1. bare Cu(111), surface Cu atom (bonded to 9 Cu, and to Br of the adsorbate; level with the adsorbate-free surface's top heavy atom; one of 3 alike) beside reacted HBr (split into Br (on Cu) and H (on Cu)), coverage 1.14 per nm²: r²SCAN+rVV10 (remark: other products may be lower) Cu-Cu bond length (min) 2.49 Å, longest Cu-Cu bond distance 2.59 Å, bond length between surface Cu and adsorbate Br 2.49 Å